First-principles data

beta-MoSi$_2$, temperature: 300; Boltzmann equation in PET-MAD, on a structure that the potential relaxed and DFT didn't; ratio of coherences' conductivity κ$_C$ to total lattice thermal conductivity at 300 K (Boltzmann equation, machine-learned force field) 2.29 %; relative contribution of four-phonon processes to the scattering of heat-carrying modes at 300 K, from the Boltzmann transport equation with a machine-learned potential 4.8 %; MFP below which phonons contribute 50% of κ$_{lat}$ at 300 K (ML potential, BTE) 35.0 nm; lattice thermal conductivity κ$_a$ at 300 K (Boltzmann transport, ML potential) 11.60 W/(m·K); lattice thermal conductivity along the b axis at 300 K from the Boltzmann transport equation with a machine-learning potential 11.60 W/(m·K); c-axis lattice thermal conductivity at 300 K from the Boltzmann transport equation with a machine-learned potential 17.34 W/(m·K); vs expt.: MoSi2 (I4/mmm): thermal conductivity 48.5 W/(m K) (293 K)
YOF (space group P2$_1$/m, no. 11), temperature: 300; Boltzmann equation in PET-MAD, on a structure that the potential relaxed and DFT didn't; ratio of coherences' conductivity κ$_C$ to total lattice thermal conductivity at 300 K (Boltzmann equation, machine-learned force field) 3.00 %; relative contribution of four-phonon processes to the scattering of heat-carrying modes at 300 K, from the Boltzmann transport equation with a machine-learned potential 4.0 %; MFP below which phonons contribute 50% of κ$_{lat}$ at 300 K (ML potential, BTE) 28.4 nm; lattice thermal conductivity κ$_a$ at 300 K (Boltzmann transport, ML potential) 7.70 W/(m·K); lattice thermal conductivity along the b axis at 300 K from the Boltzmann transport equation with a machine-learning potential 13.41 W/(m·K); c-axis lattice thermal conductivity at 300 K from the Boltzmann transport equation with a machine-learned potential 11.14 W/(m·K)
SrAl2GeO6 (space group R-3), temperature: 300; Boltzmann equation in PET-MAD, on a structure that the potential relaxed and DFT didn't; ratio of coherences' conductivity κ$_C$ to total lattice thermal conductivity at 300 K (Boltzmann equation, machine-learned force field) 3.78 %; relative contribution of four-phonon processes to the scattering of heat-carrying modes at 300 K, from the Boltzmann transport equation with a machine-learned potential 3.3 %; MFP below which phonons contribute 50% of κ$_{lat}$ at 300 K (ML potential, BTE) 20.2 nm; lattice thermal conductivity κ$_a$ at 300 K (Boltzmann transport, ML potential) 11.17 W/(m·K); lattice thermal conductivity along the b axis at 300 K from the Boltzmann transport equation with a machine-learning potential 11.17 W/(m·K); c-axis lattice thermal conductivity at 300 K from the Boltzmann transport equation with a machine-learned potential 6.87 W/(m·K)
KZnGaAl$_2$P$_4$ (space group R3m, no. 160), temperature: 300; Boltzmann equation in PET-MAD, on a structure that the potential relaxed and DFT didn't; ratio of coherences' conductivity κ$_C$ to total lattice thermal conductivity at 300 K (Boltzmann equation, machine-learned force field) 1.23 %; relative contribution of four-phonon processes to the scattering of heat-carrying modes at 300 K, from the Boltzmann transport equation with a machine-learned potential 14.4 %; MFP below which phonons contribute 50% of κ$_{lat}$ at 300 K (ML potential, BTE) 24.7 nm; lattice thermal conductivity κ$_a$ at 300 K (Boltzmann transport, ML potential) 13.08 W/(m·K); lattice thermal conductivity along the b axis at 300 K from the Boltzmann transport equation with a machine-learning potential 13.08 W/(m·K); c-axis lattice thermal conductivity at 300 K from the Boltzmann transport equation with a machine-learned potential 1.78 W/(m·K)
BaHfW$_2$N$_6$ (space group C2/c, no. 15), temperature: 300; Boltzmann equation in PET-MAD, on a structure that the potential relaxed and DFT didn't; ratio of coherences' conductivity κ$_C$ to total lattice thermal conductivity at 300 K (Boltzmann equation, machine-learned force field) 4.54 %; relative contribution of four-phonon processes to the scattering of heat-carrying modes at 300 K, from the Boltzmann transport equation with a machine-learned potential 4.4 %; MFP below which phonons contribute 50% of κ$_{lat}$ at 300 K (ML potential, BTE) 56.2 nm; lattice thermal conductivity κ$_a$ at 300 K (Boltzmann transport, ML potential) 5.69 W/(m·K); lattice thermal conductivity along the b axis at 300 K from the Boltzmann transport equation with a machine-learning potential 4.75 W/(m·K); c-axis lattice thermal conductivity at 300 K from the Boltzmann transport equation with a machine-learned potential 6.22 W/(m·K)
V$_2$O$_5$ (space group P4/n, no. 85), temperature: 300; Boltzmann equation in PET-MAD, on a structure that the potential relaxed and DFT didn't; ratio of coherences' conductivity κ$_C$ to total lattice thermal conductivity at 300 K (Boltzmann equation, machine-learned force field) 13.19 %; relative contribution of four-phonon processes to the scattering of heat-carrying modes at 300 K, from the Boltzmann transport equation with a machine-learned potential 13.3 %; MFP below which phonons contribute 50% of κ$_{lat}$ at 300 K (ML potential, BTE) 13.8 nm; lattice thermal conductivity κ$_a$ at 300 K (Boltzmann transport, ML potential) 4.95 W/(m·K); lattice thermal conductivity along the b axis at 300 K from the Boltzmann transport equation with a machine-learning potential 4.95 W/(m·K); c-axis lattice thermal conductivity at 300 K from the Boltzmann transport equation with a machine-learned potential 1.42 W/(m·K); vs expt.: V2O5 (Pmmn): thermal conductivity 4.4 W/(m K) (298 K)
Rb$_2$LiBiO$_3$ (space group P2$_1$3, no. 198), temperature: 300; Boltzmann equation in PET-MAD, on a structure that the potential relaxed and DFT didn't; ratio of coherences' conductivity κ$_C$ to total lattice thermal conductivity at 300 K (Boltzmann equation, machine-learned force field) 17.00 %; relative contribution of four-phonon processes to the scattering of heat-carrying modes at 300 K, from the Boltzmann transport equation with a machine-learned potential 11.0 %; MFP below which phonons contribute 50% of κ$_{lat}$ at 300 K (ML potential, BTE) 31.0 nm; lattice thermal conductivity κ$_a$ at 300 K (Boltzmann transport, ML potential) 1.15 W/(m·K); lattice thermal conductivity along the b axis at 300 K from the Boltzmann transport equation with a machine-learning potential 1.15 W/(m·K); c-axis lattice thermal conductivity at 300 K from the Boltzmann transport equation with a machine-learned potential 1.15 W/(m·K)
K$_3$NaMgC$_3$N$_6$ (space group R$\bar{3}$m, no. 166), temperature: 300; Boltzmann equation in PET-MAD, on a structure that the potential relaxed and DFT didn't; ratio of coherences' conductivity κ$_C$ to total lattice thermal conductivity at 300 K (Boltzmann equation, machine-learned force field) 30.35 %; relative contribution of four-phonon processes to the scattering of heat-carrying modes at 300 K, from the Boltzmann transport equation with a machine-learned potential 19.0 %; MFP below which phonons contribute 50% of κ$_{lat}$ at 300 K (ML potential, BTE) 5.7 nm; lattice thermal conductivity κ$_a$ at 300 K (Boltzmann transport, ML potential) 1.66 W/(m·K); lattice thermal conductivity along the b axis at 300 K from the Boltzmann transport equation with a machine-learning potential 1.66 W/(m·K); c-axis lattice thermal conductivity at 300 K from the Boltzmann transport equation with a machine-learned potential 1.65 W/(m·K)